r2SCAN gives the (101) surface of TmNiGa (space group Pnma) (no spin) a surface energy of 1.3 J/m2. r2SCAN gives a Ca3MgO4(010) slab (space group #65) a surface energy of 0.8 J/m2. r2SCAN+rVV10 gives a Hg3BeTe4(102) slab (space group #121) a surface energy of 0.3 J/m2. r2SCAN predicts that the (031) surface of Y3Cu9Al2 (space group Immm) has a surface energy of 1.5 J/m2. r2SCAN+rVV10 predicts that the (112) surface of GaGe2Sb (space group I-42d) has a surface energy of 0.8 J/m2. r2SCAN+U gives the (210) surface of murdochite-type Ni6MnO8 (space group Fm-3m) a surface energy of 1.8 J/m2. r2SCAN predicts that a Hg2Cd3SeS4(010) slab (space group #44) has a surface energy of 0.3 J/m2. r2SCAN predicts that a Na2Zn2O3(102) slab (space group #96) has a surface energy of 0.9 J/m2. r2SCAN+rVV10 gives the (10-2) surface of As4Se4 (space group P21/c) a surface energy of 0.2 J/m2. r2SCAN predicts that a Zr5AlSn3(10-10) slab (space group #193) has a surface energy of 1.4 J/m2. r2SCAN predicts that the (11-20) surface of Hf5ZnSb3 (space group P63/mcm) has a surface energy of 1.5 J/m2. r2SCAN+rVV10 predicts that an Y2SeS2(011) slab (space group #71) has a surface energy of 0.6 J/m2. r2SCAN gives an α-cesium monoantimonide(011) slab a surface energy of 0.1 J/m2. r2SCAN predicts that a Sc5O7(-112) slab (space group #2) has a surface energy of 1.1 J/m2. r2SCAN gives a Hf6CoGa2(11-20) slab (space group #189) a surface energy of 1.9 J/m2. r2SCAN+rVV10 gives a CdSnSbP(010) slab (space group #24) a surface energy of 0.7 J/m2. r2SCAN predicts that the (201) surface of Li2NiGe2 (space group P4/mbm) (no spin) has a surface energy of 0.8 J/m2. r2SCAN gives a Rh7Pt(111) slab (space group #225) a surface energy of 2.2 J/m2. r2SCAN+rVV10 predicts that a Bi14O16(SO2)(SO4)4(001) slab (space group #5) (remark: may be polar) has a surface energy of 0.8 J/m2. r2SCAN predicts that a Ti5Sb(001) slab (space group #65) has a surface energy of 1.6 J/m2. r2SCAN predicts that the (103) surface of FePt2Be (space group P4/mmm) has a surface energy of 2.1 J/m2. r2SCAN gives a HfTi2C3(103) slab (space group #71) a surface energy of 1.8 J/m2. r2SCAN predicts that a LiSr3RuO6(10-11) slab (space group #167) (remark: may be polar) has a surface energy of 1.2 J/m2. r2SCAN predicts that a ThFe4Co(20-21) slab (space group #187) has a surface energy of 2.0 J/m2. r2SCAN predicts that a MgBe2P2(10-11) slab (space group #164) has a surface energy of 0.6 J/m2. r2SCAN gives a ZrNiSi2(111) slab (space group #63) (NM calculation) a surface energy of 1.6 J/m2. r2SCAN gives the (101) surface of FeSb2O6 (space group P42/mnm) a surface energy of 1.0 J/m2. r2SCAN predicts that a MgGa2SnN4(111) slab (space group #121) (remark: may be polar) has a surface energy of 1.9 J/m2. r2SCAN+rVV10 gives the (100) surface of RhPS (space group P213) a surface energy of 1.6 J/m2. r2SCAN gives the (21-31) surface of In3CrO6 (space group R-3) a surface energy of 1.4 J/m2. r2SCAN gives a V3N2(11-26) slab (space group #167) a surface energy of 2.5 J/m2. r2SCAN predicts that the (30-1) surface of Cd2Si2As3P (space group C2) has a surface energy of 0.7 J/m2.